Computed values

## hafnium ditelluride (P6₃mc, hexagonal)
rev-vdW-DF2 results
density of electronic states g(E) within roughly 0.2 eV on either side of the Fermi level: 0.298 states/eV per atom
VRH shear modulus G: 16.94 GPa
E_Hill: 41.83 GPa
C11: 71.89 GPa
C12: 14.63 GPa
C13: 10.74 GPa

## WZr₃Ta₄ (P4/mmm, tetragonal)
r2SCAN-L results
density of electronic states g(E) within roughly 0.2 eV on either side of the Fermi level: 1.594 states/eV per atom

## Al₂WTi₂ (C2/m, monoclinic), 10 GPa
DFT-LDA results
density of electronic states g(E) within roughly 0.2 eV on either side of the Fermi level: 0.678 states/eV per atom

## MoNbS₄ (R3m, rhombohedral), shear strain of +4.5% between the [112̄0] and [11̄00] directions
r²SCAN results
density of electronic states g(E) within roughly 0.2 eV on either side of the Fermi level: 0.432 states/eV per atom

## Ga₄N₂PAs (Cm, monoclinic)
TASK results
density of electronic states g(E) within roughly 0.2 eV on either side of the Fermi level: 0.065 states/eV per atom

## Zr₃O (P6₃22, hexagonal), +3% (112̄0) biaxial strain, out-of-plane dimension fixed
GGA-PBEsol results
density of electronic states g(E) within roughly 0.2 eV on either side of the Fermi level: 0.799 states/eV per atom
elastic strain energy: 28.82 meV/atom
average in-plane normal stress (+ tensile, − compressive): 8.421 GPa

## In₂PdMg₅ (I4/mmm, tetragonal)
DFT-LDA results
remark: doubtful
density of electronic states g(E) within roughly 0.2 eV on either side of the Fermi level: 0.334 states/eV per atom

## ZnMgPb₂S₄ (Pmmm, orthorhombic)
r2SCAN+rVV10 results
density of electronic states g(E) within roughly 0.2 eV on either side of the Fermi level: 0.114 states/eV per atom

## SnInTi₄ (P6̄m2, hexagonal)
GGA-PBEsol results
density of electronic states g(E) within roughly 0.2 eV on either side of the Fermi level: 1.066 states/eV per atom

## MnCd2 (P4/mmm), on the lattice of MnAl2
r²SCAN results
density of electronic states g(E) within roughly 0.2 eV on either side of the Fermi level: 0.565 states/eV per atom
spin polarization near the Fermi level: -40.19 %
maximum spin magnetic moment on a single atom: 3.246 Bohr magnetons

## VZrTiTe₆ (Cm, monoclinic), ε_biax = -0.8% in the (001) plane
HSE results
density of electronic states g(E) within roughly 0.2 eV on either side of the Fermi level: 0.192 states/eV per atom
spin polarization near the Fermi level: 13.29 %
maximum spin magnetic moment on a single atom: 1.971 Bohr magnetons

## SnSi₃C₂Ge₂ (Cm, monoclinic), 3 GPa
WC results
density of electronic states g(E) within roughly 0.2 eV on either side of the Fermi level: 0.236 states/eV per atom